Computed values

Within PBEsol on HSE06 geometries, Ga incorporated on the Al sublattice complexed with Si incorporated on the Al sublattice in alpha-Al₂O₃ in R3̄c (charge 0, spin 1/2, about C3 symmetry, nucleus: O with 3 Al at 1.81 to 1.91 Å and 1 Ga at 1.96 Å, 1.96 Å from the atom with the most spin, mean of 3 alike) (remark: this charge is never the stable one) is found to have an isotropic ¹⁷O hyperfine coupling a of -154 MHz, an axial ¹⁷O hyperfine coupling b (A∥ = a + 2b) of -16.0 MHz, a quadrupole coupling eQVzz/h of ¹⁷O of 1.73 MHz and a net spin on the atom (in its Voronoi cell) of 0.108 electrons. Within DD-PBE0 on HSE06 geometries, N incorporated on the O sublattice complexed with Y incorporated on the Hf sublattice in m-HfO₂ (charge +3, spin 1/2, on the O site with 3 Hf at a mean 2.08 Å, about C1 symmetry, nucleus: O with 1 N at 1.34 Å, 2 Hf at 2.20 to 2.49 Å and 1 Y at 2.30 Å, 1.34 Å from the atom with the most spin) is found to have an isotropic ¹⁷O hyperfine coupling a of -16.9 MHz, an axial ¹⁷O hyperfine coupling b (A∥ = a + 2b) of -30.0 MHz, a quadrupole coupling eQVzz/h of ¹⁷O of -11.7 MHz and a net spin on the atom (in its Voronoi cell) of 0.160 electrons. Within PBEsol on HSE06 geometries, Rh incorporated on the Zr sublattice in m-ZrO₂ (charge +2, spin 3/2, about C1 symmetry, nucleus: O with 3 Zr at 2.18 to 2.25 Å and 1 O at 2.49 Å, 2.87 Å from the atom with the most spin) (remark: a lower, rearranged state exists) is found to have an isotropic ¹⁷O hyperfine coupling a of -6.53 MHz, an axial ¹⁷O hyperfine coupling b (A∥ = a + 2b) of -23.6 MHz, a quadrupole coupling eQVzz/h of ¹⁷O of -6.04 MHz and a net spin on the atom (in its Voronoi cell) of 0.490 electrons.